Calculated properties

Formula	Symmetry	Functional	Remark	Formation energy [eV per atom]
MgAgZn2Se4 (magnesium silver zinc selenide)	Ama2	mBEEF	doubtful: it includes the strain energy of another functional's geometry	-0.66